Relaxed structures from a DFT study of interstitial He at the 1/2⟨110⟩ edge dislocation in Al (Fm-3m)

They can include metastable forms and reference structures, such as a clean host or a free molecule. Learned potentials proposed many of the starting structures, and made any amorphous part.

The host after the guest has left (Al744), relaxed in PBEsol with the first 506 atoms held:
744
Lattice="44.2214 0 0 0.0733 27.8419 2.4589 0 0 9.8355" pbc="T T T"
Al 5.705 1.381 0.748
Al 17.616 1.38 0.744
Al 8.663 1.494 0.717
Al 11.652 1.538 0.703
Al 14.649 1.497 0.713
Al 23.516 1.069 0.798
Al 44.054 1.094 0.795
Al 2.763 1.239 0.775
Al 20.571 1.227 0.774
Al 29.549 7.71 0.784
Al 32.38 7.662 0.786
Al 35.214 7.672 0.785
Al 38.047 7.735 0.78
Al 26.724 7.805 0.781
Al 40.875 7.838 0.775
Al 23.913 7.932 0.781
Al 43.688 7.966 0.775
Al 2.254 8.104 0.787
Al 21.132 8.079 0.795
Al 18.395 8.247 0.841
Al 4.997 8.258 0.827
Al 7.69 8.405 0.917
Al 15.707 8.394 0.939
Al 10.361 8.413 1.019
Al 13.035 8.398 1.031
Al 7.086 3.719 1.524
Al 16.238 3.718 1.517
Al 10.112 3.793 1.476
Al 13.195 3.79 1.47
Al 39.597 3.172 1.621
Al 25.085 3.265 1.61
Al 42.499 3.298 1.605
Al 1.188 3.435 1.587
Al 22.164 3.411 1.589
Al 4.118 3.578 1.564
Al 19.221 3.568 1.561
Al 30.992 10.008 1.591
Al 33.796 9.988 1.591
Al 36.602 10.023 1.591
Al 28.193 10.083 1.593
Al 39.405 10.11 1.591
Al 25.406 10.202 1.598
Al 42.198 10.234 1.595
Al 0.751 10.38 1.605
Al 22.637 10.352 1.61
Al 3.505 10.539 1.625
Al 19.889 10.521 1.634
Al 0.529 17.454 1.637
Al 3.306 17.599 1.646
Al 20.097 17.596 1.641
Al 6.101 17.719 1.649
Al 17.312 17.719 1.646
Al 8.904 17.8 1.65
Al 11.71 17.828 1.65
Al 14.514 17.8 1.649
Al 6.241 10.697 1.658
Al 17.155 10.689 1.668
Al 8.977 10.79 1.696
Al 11.7 10.8 1.716
Al 14.421 10.78 1.704
Al 11.655 6.036 2.095
Al 8.524 6.027 2.199
Al 14.783 6.018 2.173
Al 5.454 5.922 2.335
Al 17.883 5.912 2.322
Al 32.364 5.342 2.441
Al 29.497 5.393 2.436
Al 35.23 5.352 2.439
Al 38.097 5.42 2.431
Al 26.625 5.492 2.425
Al 40.967 5.527 2.42
Al 23.745 5.62 2.411
Al 43.842 5.652 2.407
Al 2.512 5.784 2.388
Al 20.845 5.761 2.386
Al 40.745 12.508 2.413
Al 24.095 12.63 2.425
Al 43.51 12.657 2.426
Al 2.047 12.819 2.445
Al 21.346 12.799 2.448
Al 1.468 26.739 2.443
Al 22.008 26.727 2.445
Al 4.394 26.88 2.424
Al 19.069 26.879 2.423
Al 7.321 27.003 2.404
Al 16.133 27.007 2.401
Al 4.802 12.976 2.467
Al 18.598 12.964 2.473
Al 7.563 13.094 2.491
Al 10.326 13.146 2.512
Al 13.083 13.143 2.515
Al 15.841 13.085 2.497
Al 1.818 19.867 2.466
Al 4.633 19.992 2.464
Al 18.784 19.995 2.46
Al 7.463 20.091 2.46
Al 10.297 20.148 2.455
Al 13.13 20.15 2.454
Al 15.961 20.096 2.456
Al 22.045 1.147 3.245
Al 1.297 1.166 3.244
Al 4.233 1.311 3.221
Al 19.095 1.305 3.219
Al 7.181 1.444 3.191
Al 16.135 1.446 3.186
Al 10.153 1.526 3.166
Al 13.155 1.528 3.164
Al 30.964 7.679 3.245
Al 33.797 7.66 3.245
Al 36.631 7.697 3.241
Al 28.135 7.753 3.241
Al 39.463 7.782 3.236
Al 25.316 7.866 3.239
Al 42.284 7.9 3.233
Al 0.865 8.034 3.237
Al 22.517 8.003 3.244
Al 42.077 14.936 3.246
Al 42.591 1.023 3.263
Al 3.632 8.179 3.261
Al 19.757 8.16 3.271
Al 6.349 8.34 3.325
Al 17.047 8.333 3.343
Al 0.611 15.098 3.266
Al 22.78 15.08 3.26
Al 20.027 15.244 3.281
Al 3.373 15.255 3.282
Al 6.145 15.385 3.292
Al 17.263 15.379 3.293
Al 8.927 15.467 3.3
Al 11.709 15.494 3.305
Al 14.488 15.464 3.302
Al 0.233 22.114 3.297
Al 3.112 22.243 3.283
Al 20.329 22.245 3.282
Al 5.983 22.359 3.272
Al 8.851 22.444 3.263
Al 14.583 22.448 3.261
Al 17.453 22.364 3.269
Al 11.717 22.477 3.258
Al 9.027 8.428 3.433
Al 11.697 8.394 3.499
Al 14.37 8.41 3.452
Al 11.652 3.796 3.923
Al 2.65 3.506 4.036
Al 20.697 3.488 4.035
Al 17.735 3.647 4
Al 5.596 3.651 4.005
Al 8.59 3.769 3.958
Al 14.726 3.768 3.95
Al 32.394 9.991 4.05
Al 35.199 9.999 4.049
Al 38.005 10.061 4.05
Al 41.047 3.233 4.072
Al 23.627 3.337 4.059
Al 43.952 3.366 4.055
Al 29.592 10.04 4.051
Al 26.798 10.138 4.054
Al 40.803 10.168 4.051
Al 24.019 10.274 4.062
Al 43.587 10.305 4.057
Al 21.261 10.434 4.079
Al 2.13 10.458 4.072
Al 4.874 10.62 4.099
Al 18.521 10.609 4.109
Al 15.787 10.747 4.146
Al 7.609 10.757 4.136
Al 43.371 17.377 4.088
Al 1.915 17.529 4.102
Al 21.483 17.522 4.095
Al 4.702 17.663 4.107
Al 18.706 17.662 4.103
Al 7.502 17.765 4.108
Al 10.307 17.821 4.109
Al 13.113 17.821 4.108
Al 15.914 17.766 4.107
Al 1.567 24.467 4.101
Al 4.472 24.598 4.084
Al 18.979 24.6 4.082
Al 7.372 24.71 4.068
Al 16.072 24.715 4.065
Al 10.271 24.779 4.057
Al 13.17 24.782 4.056
Al 10.341 10.801 4.169
Al 13.059 10.794 4.173
Al 10.096 6.039 4.586
Al 13.213 6.032 4.57
Al 6.968 5.985 4.738
Al 16.353 5.978 4.715
Al 19.376 5.836 4.822
Al 3.973 5.853 4.828
Al 11.724 27.094 4.846
Al 33.797 5.339 4.899
Al 28.062 5.438 4.89
Al 30.931 5.361 4.898
Al 36.663 5.38 4.894
Al 39.532 5.47 4.885
Al 25.187 5.554 4.878
Al 42.403 5.588 4.873
Al 1.063 5.718 4.858
Al 22.299 5.689 4.859
Al 39.358 12.445 4.867
Al 25.473 12.552 4.875
Al 42.129 12.58 4.878
Al 0.669 12.738 4.894
Al 22.72 12.714 4.894
Al 3.424 12.899 4.914
Al 19.973 12.884 4.919
Al 6.181 13.042 4.938
Al 17.221 13.032 4.944
Al 0.419 19.799 4.922
Al 3.223 19.931 4.925
Al 20.191 19.933 4.919
Al 6.047 20.046 4.921
Al 17.374 20.05 4.917
Al 8.88 20.126 4.916
Al 14.546 20.129 4.914
Al 11.713 20.156 4.913
Al 44.226 26.667 4.911
Al 2.931 26.811 4.892
Al 20.538 26.804 4.893
Al 5.857 26.946 4.872
Al 17.601 26.947 4.871
Al 8.787 27.05 4.854
Al 14.664 27.054 4.852
Al 8.945 13.128 4.961
Al 14.462 13.121 4.967
Al 11.705 13.151 4.976
Al 8.663 1.494 5.635
Al 11.652 1.538 5.621
Al 14.649 1.497 5.631
Al 23.516 1.069 5.716
Al 44.054 1.094 5.713
Al 2.763 1.239 5.692
Al 20.571 1.227 5.692
Al 5.705 1.381 5.666
Al 17.616 1.38 5.662
Al 29.549 7.71 5.702
Al 32.38 7.662 5.704
Al 35.214 7.672 5.702
Al 38.047 7.735 5.698
Al 26.724 7.805 5.698
Al 40.875 7.838 5.693
Al 23.913 7.932 5.698
Al 43.688 7.966 5.693
Al 2.254 8.104 5.704
Al 21.132 8.079 5.712
Al 4.997 8.258 5.745
Al 43.454 15.017 5.716
Al 1.99 15.178 5.734
Al 21.405 15.164 5.73
Al 4.758 15.325 5.746
Al 18.647 15.317 5.747
Al 1.674 22.179 5.749
Al 4.548 22.304 5.736
Al 18.89 22.308 5.734
Al 7.418 22.407 5.726
Al 16.018 22.412 5.723
Al 10.284 22.468 5.719
Al 13.15 22.47 5.718
Al 18.395 8.247 5.759
Al 7.69 8.405 5.835
Al 7.536 15.433 5.756
Al 15.876 15.428 5.757
Al 10.318 15.488 5.762
Al 13.099 15.486 5.763
Al 10.361 8.413 5.937
Al 13.035 8.397 5.948
Al 15.707 8.394 5.856
Al 7.086 3.719 6.442
Al 16.238 3.718 6.435
Al 10.112 3.792 6.393
Al 13.195 3.789 6.388
Al 39.597 3.172 6.539
Al 25.085 3.265 6.528
Al 42.499 3.298 6.522
Al 1.188 3.435 6.505
Al 22.164 3.411 6.507
Al 4.118 3.578 6.481
Al 19.221 3.568 6.479
Al 30.992 10.008 6.509
Al 33.796 9.988 6.508
Al 36.602 10.023 6.508
Al 28.193 10.083 6.511
Al 39.405 10.11 6.509
Al 25.406 10.202 6.516
Al 42.198 10.234 6.512
Al 0.751 10.38 6.522
Al 22.637 10.352 6.528
Al 3.505 10.539 6.543
Al 20.435 24.532 6.55
Al 5.922 24.658 6.534
Al 17.525 24.662 6.532
Al 8.822 24.752 6.52
Al 11.72 24.79 6.514
Al 14.621 24.756 6.518
Al 19.889 10.521 6.552
Al 6.241 10.697 6.576
Al 17.155 10.689 6.586
Al 8.977 10.79 6.614
Al 11.7 10.8 6.634
Al 14.421 10.78 6.622
Al 0.529 17.454 6.555
Al 3.306 17.599 6.564
Al 20.097 17.596 6.559
Al 6.101 17.719 6.567
Al 17.312 17.719 6.564
Al 8.904 17.8 6.567
Al 11.71 17.828 6.567
Al 14.514 17.8 6.566
Al 0.112 24.398 6.568
Al 3.02 24.534 6.551
Al 11.655 6.036 7.013
Al 8.525 6.027 7.116
Al 14.782 6.018 7.09
Al 17.883 5.912 7.24
Al 38.097 5.42 7.349
Al 26.625 5.492 7.343
Al 40.967 5.527 7.338
Al 23.745 5.62 7.328
Al 43.842 5.652 7.325
Al 2.512 5.784 7.306
Al 20.845 5.761 7.304
Al 5.454 5.922 7.253
Al 40.745 12.508 7.331
Al 24.095 12.63 7.343
Al 43.51 12.657 7.344
Al 4.394 26.88 7.342
Al 19.069 26.879 7.341
Al 7.321 27.003 7.321
Al 16.133 27.007 7.319
Al 10.255 27.081 7.307
Al 13.195 27.084 7.307
Al 32.364 5.342 7.358
Al 29.497 5.393 7.354
Al 35.23 5.352 7.356
Al 2.047 12.819 7.362
Al 21.346 12.799 7.365
Al 4.802 12.976 7.385
Al 18.598 12.964 7.391
Al 7.563 13.094 7.408
Al 10.326 13.146 7.43
Al 13.083 13.143 7.433
Al 15.841 13.085 7.415
Al 1.818 19.867 7.383
Al 4.633 19.992 7.382
Al 18.784 19.995 7.377
Al 7.463 20.091 7.377
Al 10.297 20.148 7.373
Al 13.13 20.15 7.372
Al 15.961 20.096 7.374
Al 1.468 26.739 7.361
Al 22.008 26.727 7.363
Al 4.233 1.311 8.139
Al 19.095 1.305 8.136
Al 7.181 1.444 8.108
Al 16.135 1.446 8.104
Al 10.153 1.526 8.083
Al 13.154 1.528 8.081
Al 42.591 1.023 8.18
Al 22.045 1.147 8.163
Al 1.297 1.166 8.161
Al 30.964 7.68 8.162
Al 33.797 7.66 8.162
Al 36.631 7.697 8.159
Al 28.135 7.753 8.158
Al 39.463 7.782 8.153
Al 25.316 7.866 8.156
Al 42.284 7.9 8.15
Al 0.865 8.034 8.155
Al 22.518 8.003 8.161
Al 3.632 8.179 8.178
Al 19.757 8.159 8.188
Al 6.349 8.34 8.242
Al 42.077 14.936 8.164
Al 0.611 15.098 8.184
Al 22.78 15.08 8.178
Al 20.027 15.244 8.198
Al 3.373 15.255 8.199
Al 6.145 15.385 8.21
Al 17.263 15.379 8.211
Al 8.927 15.467 8.218
Al 11.709 15.494 8.223
Al 14.488 15.464 8.22
Al 0.233 22.114 8.215
Al 3.112 22.243 8.201
Al 20.329 22.245 8.2
Al 5.983 22.359 8.19
Al 8.851 22.444 8.18
Al 14.583 22.448 8.178
Al 17.453 22.364 8.187
Al 11.717 22.477 8.176
Al 17.047 8.334 8.26
Al 9.026 8.428 8.35
Al 11.697 8.394 8.416
Al 14.37 8.41 8.369
Al 11.652 3.796 8.841
Al 17.735 3.647 8.917
Al 5.597 3.651 8.922
Al 8.59 3.769 8.875
Al 14.726 3.768 8.867
Al 41.047 3.233 8.989
Al 23.627 3.337 8.976
Al 43.952 3.366 8.972
Al 2.649 3.506 8.953
Al 20.697 3.488 8.953
Al 29.592 10.04 8.968
Al 32.394 9.991 8.967
Al 35.199 9.999 8.967
Al 26.798 10.138 8.971
Al 38.005 10.061 8.967
Al 40.803 10.168 8.969
Al 24.019 10.274 8.979
Al 43.587 10.305 8.975
Al 21.261 10.434 8.996
Al 2.13 10.458 8.99
Al 4.874 10.62 9.017
Al 18.522 10.609 9.026
Al 43.371 17.377 9.005
Al 1.915 17.529 9.019
Al 21.483 17.522 9.012
Al 4.702 17.663 9.024
Al 18.706 17.662 9.021
Al 7.502 17.765 9.025
Al 10.307 17.821 9.026
Al 13.113 17.821 9.025
Al 15.914 17.766 9.024
Al 1.567 24.467 9.018
Al 4.472 24.598 9.001
Al 18.979 24.6 8.999
Al 7.372 24.71 8.985
Al 16.072 24.715 8.983
Al 10.271 24.779 8.975
Al 13.17 24.782 8.974
Al 15.787 10.747 9.063
Al 7.609 10.757 9.053
Al 10.341 10.801 9.086
Al 13.059 10.794 9.09
Al 10.095 6.039 9.503
Al 13.213 6.032 9.488
Al 16.352 5.978 9.631
Al 19.376 5.836 9.739
Al 3.973 5.853 9.745
Al 6.968 5.985 9.654
Al 33.797 5.339 9.816
Al 28.062 5.438 9.807
Al 30.931 5.361 9.815
Al 36.663 5.38 9.811
Al 39.532 5.47 9.802
Al 25.187 5.554 9.795
Al 42.403 5.588 9.79
Al 1.063 5.718 9.775
Al 22.299 5.689 9.777
Al 39.358 12.445 9.784
Al 25.473 12.552 9.792
Al 42.129 12.58 9.795
Al 0.669 12.738 9.811
Al 22.72 12.714 9.812
Al 3.424 12.899 9.832
Al 19.973 12.884 9.837
Al 0.419 19.799 9.839
Al 3.223 19.932 9.842
Al 20.191 19.933 9.836
Al 6.047 20.046 9.838
Al 17.374 20.05 9.834
Al 8.88 20.126 9.833
Al 14.546 20.129 9.831
Al 11.713 20.156 9.83
Al 44.226 26.667 9.828
Al 2.931 26.811 9.81
Al 20.538 26.804 9.81
Al 5.857 26.946 9.79
Al 17.601 26.948 9.788
Al 8.787 27.05 9.771
Al 11.724 27.094 9.764
Al 14.664 27.054 9.77
Al 6.181 13.042 9.855
Al 17.221 13.032 9.861
Al 8.945 13.128 9.878
Al 14.462 13.122 9.884
Al 11.705 13.151 9.893
Al 43.454 15.017 10.633
Al 21.405 15.164 10.648
Al 7.418 22.407 10.643
Al 16.018 22.412 10.64
Al 10.284 22.468 10.636
Al 13.15 22.47 10.635
Al 1.99 15.178 10.651
Al 4.758 15.325 10.664
Al 18.647 15.317 10.664
Al 7.536 15.433 10.673
Al 15.876 15.428 10.674
Al 10.318 15.488 10.68
Al 13.099 15.486 10.681
Al 1.674 22.179 10.666
Al 4.548 22.304 10.654
Al 18.89 22.308 10.651
Al 17.525 24.662 11.449
Al 8.822 24.751 11.437
Al 11.72 24.79 11.431
Al 14.621 24.756 11.435
Al 0.112 24.398 11.485
Al 3.02 24.534 11.468
Al 20.435 24.532 11.468
Al 5.922 24.658 11.452
Al 10.255 27.081 12.225
Al 13.195 27.084 12.224
Al 35.269 0.74 0.849
Al 29.391 0.795 0.841
Al 38.202 0.826 0.834
Al 26.455 0.918 0.82
Al 41.129 0.952 0.814
Al 32.33 0.727 0.852
Al 31.077 17.03 1.533
Al 33.796 17.015 1.525
Al 36.521 17.031 1.548
Al 33.799 3.027 1.644
Al 27.995 3.139 1.628
Al 30.899 3.052 1.641
Al 36.698 3.073 1.636
Al 28.343 17.11 1.567
Al 39.257 17.136 1.586
Al 25.61 17.272 1.602
Al 41.995 17.297 1.618
Al 22.864 17.443 1.628
Al 32.455 19.421 2.204
Al 35.129 19.397 2.23
Al 29.784 19.413 2.287
Al 37.801 19.423 2.337
Al 32.405 12.326 2.394
Al 35.186 12.332 2.396
Al 29.627 12.377 2.4
Al 37.968 12.394 2.404
Al 26.855 12.482 2.409
Al 27.1 19.546 2.389
Al 40.499 19.578 2.42
Al 24.37 19.717 2.442
Al 43.249 19.729 2.456
Al 21.592 19.865 2.458
Al 30.881 26.309 2.529
Al 33.88 26.278 2.536
Al 36.866 26.332 2.519
Al 27.911 26.417 2.5
Al 39.821 26.451 2.488
Al 24.955 26.568 2.469
Al 42.76 26.595 2.462
Al 31.04 14.687 3.189
Al 33.796 14.665 3.183
Al 36.557 14.695 3.199
Al 28.28 14.768 3.21
Al 39.32 14.789 3.223
Al 25.527 14.91 3.235
Al 33.8 0.723 3.311
Al 30.86 0.752 3.307
Al 36.737 0.776 3.301
Al 27.923 0.852 3.29
Al 39.665 0.886 3.282
Al 24.986 0.992 3.268
Al 26.151 21.96 3.344
Al 41.551 21.98 3.324
Al 23.22 22.108 3.301
Al 38.572 21.845 3.403
Al 29.195 21.825 3.464
Al 32.335 21.783 3.596
Al 35.454 21.777 3.557
Al 32.438 17.019 3.983
Al 35.156 17.015 3.992
Al 29.711 17.058 4.007
Al 37.889 17.071 4.026
Al 26.977 17.185 4.044
Al 32.349 3.03 4.103
Al 35.248 3.042 4.1
Al 29.447 3.089 4.094
Al 38.147 3.118 4.088
Al 26.541 3.199 4.079
Al 40.625 17.215 4.062
Al 24.239 17.359 4.075
Al 39.931 24.182 4.148
Al 24.828 24.307 4.126
Al 42.873 24.327 4.119
Al 21.895 24.46 4.101
Al 30.812 24.04 4.214
Al 33.892 24.019 4.233
Al 27.795 24.149 4.164
Al 36.945 24.057 4.193
Al 31.12 19.407 4.694
Al 33.794 19.419 4.661
Al 36.464 19.388 4.739
Al 28.445 19.463 4.802
Al 39.144 19.496 4.844
Al 31.016 12.345 4.855
Al 33.795 12.322 4.853
Al 28.24 12.423 4.863
Al 36.577 12.356 4.858
Al 25.742 19.634 4.88
Al 41.868 19.656 4.901
Al 22.986 19.793 4.912
Al 26.432 26.49 4.943
Al 41.292 26.522 4.933
Al 23.481 26.648 4.915
Al 32.378 26.282 4.994
Al 35.378 26.295 4.989
Al 29.393 26.355 4.975
Al 38.345 26.386 4.963
Al 32.418 14.67 5.641
Al 35.175 14.672 5.648
Al 26.455 0.918 5.738
Al 41.128 0.952 5.731
Al 29.66 14.719 5.658
Al 37.939 14.733 5.67
Al 26.902 14.833 5.681
Al 40.699 14.858 5.693
Al 24.154 14.994 5.707
Al 21.772 22.178 5.749
Al 32.33 0.727 5.77
Al 35.269 0.74 5.767
Al 29.391 0.795 5.759
Al 38.202 0.826 5.751
Al 27.652 21.885 5.85
Al 40.076 21.911 5.812
Al 24.677 22.035 5.776
Al 43.008 22.048 5.766
Al 37.026 21.796 5.937
Al 30.768 21.792 6.004
Al 33.892 21.778 6.059
Al 33.796 17.015 6.442
Al 27.995 3.139 6.546
Al 31.077 17.03 6.45
Al 36.521 17.031 6.466
Al 28.343 17.11 6.485
Al 39.257 17.136 6.504
Al 25.61 17.272 6.52
Al 41.995 17.297 6.536
Al 22.864 17.443 6.545
Al 33.799 3.027 6.561
Al 30.899 3.051 6.558
Al 36.698 3.073 6.554
Al 29.295 24.082 6.647
Al 38.445 24.113 6.627
Al 26.306 24.227 6.601
Al 41.407 24.255 6.59
Al 23.358 24.385 6.572
Al 32.347 24.023 6.69
Al 35.428 24.026 6.677
Al 32.456 19.421 7.122
Al 35.129 19.397 7.148
Al 29.784 19.413 7.205
Al 32.405 12.326 7.312
Al 35.186 12.332 7.314
Al 29.627 12.377 7.317
Al 37.968 12.394 7.321
Al 26.855 12.482 7.327
Al 37.801 19.423 7.254
Al 27.1 19.546 7.307
Al 40.499 19.578 7.338
Al 24.37 19.717 7.359
Al 43.249 19.729 7.374
Al 21.593 19.865 7.376
Al 30.881 26.309 7.447
Al 36.866 26.333 7.437
Al 27.911 26.417 7.418
Al 39.821 26.451 7.406
Al 24.955 26.568 7.387
Al 42.76 26.595 7.38
Al 33.88 26.278 7.454
Al 31.04 14.687 8.106
Al 33.796 14.664 8.1
Al 36.557 14.695 8.117
Al 28.28 14.768 8.128
Al 39.32 14.789 8.141
Al 33.8 0.723 8.229
Al 30.86 0.752 8.225
Al 36.737 0.776 8.219
Al 27.923 0.852 8.208
Al 39.665 0.886 8.2
Al 24.986 0.992 8.186
Al 25.527 14.91 8.153
Al 41.551 21.98 8.242
Al 23.22 22.108 8.219
Al 38.572 21.845 8.321
Al 26.151 21.96 8.262
Al 29.195 21.825 8.382
Al 32.334 21.783 8.513
Al 35.454 21.777 8.475
Al 32.438 17.019 8.901
Al 35.156 17.015 8.909
Al 29.711 17.058 8.925
Al 37.889 17.071 8.944
Al 32.349 3.03 9.02
Al 35.248 3.042 9.017
Al 29.447 3.089 9.012
Al 38.147 3.118 9.006
Al 26.541 3.199 8.996
Al 26.977 17.185 8.962
Al 40.625 17.215 8.98
Al 24.239 17.359 8.993
Al 24.828 24.307 9.044
Al 42.873 24.327 9.036
Al 21.895 24.46 9.019
Al 30.812 24.04 9.132
Al 27.795 24.149 9.081
Al 36.946 24.057 9.111
Al 39.931 24.182 9.065
Al 33.891 24.019 9.151
Al 31.12 19.407 9.612
Al 33.794 19.419 9.579
Al 36.464 19.388 9.656
Al 28.445 19.463 9.719
Al 31.016 12.345 9.773
Al 33.795 12.322 9.771
Al 28.24 12.423 9.781
Al 36.577 12.356 9.776
Al 39.144 19.496 9.762
Al 25.742 19.634 9.798
Al 41.868 19.656 9.819
Al 22.986 19.793 9.83
Al 23.481 26.648 9.833
Al 32.378 26.282 9.912
Al 35.378 26.295 9.907
Al 29.393 26.355 9.893
Al 38.345 26.386 9.88
Al 26.432 26.49 9.86
Al 41.292 26.522 9.851
Al 29.66 14.719 10.575
Al 32.418 14.669 10.559
Al 35.175 14.672 10.566
Al 37.939 14.733 10.588
Al 26.902 14.833 10.599
Al 40.699 14.858 10.611
Al 24.154 14.994 10.624
Al 40.076 21.911 10.729
Al 24.677 22.035 10.694
Al 43.008 22.048 10.684
Al 21.772 22.178 10.667
Al 27.652 21.885 10.768
Al 30.768 21.792 10.922
Al 37.026 21.796 10.855
Al 33.891 21.778 10.977
Al 38.445 24.113 11.545
Al 26.306 24.227 11.519
Al 41.407 24.255 11.508
Al 23.358 24.385 11.489
Al 32.347 24.023 11.608
Al 35.428 24.026 11.594
Al 29.295 24.082 11.565
